Relaxed structures from a DFT study of these cases:
- rutile TiO2 with 2 Al for Ti and 1 Mo for Ti in 8 formula units; lowest arrangement found, stress-free
- anatase TiO2 with 2 Al for Ti and 1 Mo for Ti in 8 formula units; lowest arrangement found, stress-free
- α-PbO2-type TiO2 with 2 Al for Ti and 1 Mo for Ti in 8 formula units; lowest arrangement found, stress-free

They can include metastable forms, forms that only their symmetry keeps from distorting, and reference structures, such as a clean host or a free molecule. Many lattices were held, and may come from another functional. Learned potentials proposed many of the starting structures, and made any amorphous part.

A crystal, started in the rutile structure (Al2MoTi5O16), relaxed in PBEsol with the lattice free:
{"group": "C2", "cell": {"a": 13.324, "b": 6.532, "c": 6.363, "beta": 118.52}, "sites": [["Al", "4c", 0.1242, 0.3799, 0.1241], ["Mo", "2b", 0, 0.35, 0.5], ["O", "4c", 0.0001, 0.3756, 0.1971], ["O", "4c", 0.0002, 0.8748, 0.3062], ["O", "4c", 0.1212, 0.1784, 0.6212], ["O", "4c", 0.1213, 0.5673, 0.6218], ["O", "4c", 0.1239, 0.0756, 0.1242], ["O", "4c", 0.1253, 0.6794, 0.1254], ["O", "4c", 0.2461, 0.3752, 0.0505], ["O", "4c", 0.2463, 0.3757, 0.4411], ["Ti", "2a", 0, 0.8696, 0], ["Ti", "4c", 0.1291, 0.8539, 0.6354], ["Ti", "4c", 0.2389, 0.8852, 0.2432]]}

A crystal, started in the rutile structure (Al2MoTi5O16), relaxed in r2SCAN+rVV10 with the lattice free:
{"group": "Imm2", "cell": {"a": 6.347, "b": 11.735, "c": 6.51}, "sites": [["Al", "4d", 0, 0.1242, 0.9917], ["Mo", "2b", 0, 0.5, 0.5232], ["O", "4c", 0.1942, 0.5, 0.9967], ["O", "4c", 0.1968, 0, 0.996], ["O", "4d", 0, 0.1239, 0.295], ["O", "4d", 0, 0.1252, 0.6932], ["O", "4d", 0, 0.3784, 0.3044], ["O", "4d", 0, 0.3787, 0.6933], ["O", "8e", 0.195, 0.2459, 0.9963], ["Ti", "2a", 0, 0, 0.5027], ["Ti", "4d", 0, 0.2387, 0.4859], ["Ti", "4d", 0, 0.3706, 0.0178]]}

A crystal, started in the rutile structure (Al2MoTi5O16), relaxed in LDA with the lattice free:
{"group": "Imm2", "cell": {"a": 6.321, "b": 11.616, "c": 6.456}, "sites": [["Al", "4d", 0, 0.124, 0.9935], ["Mo", "2b", 0, 0.5, 0.5162], ["O", "4c", 0.1942, 0.5, 0.9966], ["O", "4c", 0.1969, 0, 0.997], ["O", "4d", 0, 0.1241, 0.2961], ["O", "4d", 0, 0.1251, 0.6942], ["O", "4d", 0, 0.3782, 0.6943], ["O", "4d", 0, 0.3791, 0.3038], ["O", "8e", 0.1957, 0.246, 0.9967], ["Ti", "2a", 0, 0, 0.5], ["Ti", "4d", 0, 0.2395, 0.4901], ["Ti", "4d", 0, 0.3707, 0.0123]]}
